{"compound": "Co2FeAl(111) (Fm-3m) grown on Al2O3(0001) (R-3c)", "method": "r2SCAN+rVV10", "remark": "this method failed a lab check: work of separation", "ideal work of separation (W_sep) [J m⁻²]": 1.77}
{"compound": "monolayer PtTeS stacked on monolayer ZrSe2", "method": "r2SCAN+rVV10 with HSE06 band edges", "CBM of PtTeS relative to ZrSe2 [eV]": -0.286}
{"compound": "ZnTe(110) (F-43m)/CaO(100) (Fm-3m) heterointerface", "method": "r2SCAN+rVV10 with HSE06 band edges", "VBM of ZnTe relative to CaO [eV]": 1.74, "CBM of ZnTe relative to CaO [eV]": -1.54}
{"compound": "CaHCl(001) (P4/nmm) grown on Ga2O3(100) (C2/m)", "method": "r2SCAN+rVV10", "ideal work of separation (W_sep) [J m⁻²]": 0.262, "minimum interfacial distance [Å]": 3.09, "interface dipole potential [eV]": -0.407}